With optB86b-vdW, we obtain for orthorhombic Cs2Mg4Se3S [Amm2] a theoretical band gap of 0.00 eV.

With N12, we obtain for trigonal barium strontium silver phosphide (BaSrAg2P2) [P-3m1] (biaxial ε∥ = -2.4%, (0001) plane) a theoretical band gap of 0.00 eV.

With MVS, we obtain for monoclinic mercury zinc sulfide (HgZn3S4) [Cm] (at a pressure of 1.5 GPa) a theoretical band gap of 2.41 eV.

With evGW@r²SCAN, we obtain for tetragonal indium gallium arsenide (InGa6As7) [I-4m2] a theoretical band gap of 1.27 eV.

Calculations on chalcostibite copper antimony disulfide [Pnma] with HSE06 yield a theoretical band gap of 1.67 eV. In experiments on it, the band gap is 1.5 eV.

Calculations on ScGe [P21/m] with HSE12 yield a theoretical band gap of 0.00 eV.

With vdW-DF2, we obtain for monoclinic scandium aluminum gallium silicide (Sc6AlGaSi4) [C2/m] a theoretical band gap of 0.00 eV.

With r2SCAN, we obtain for tetragonal lithium bismuth antimonide (Li6BiSb) [P4/mmm] (superlattice with a 1 + 1 repeat) a theoretical band gap of 0.80 eV.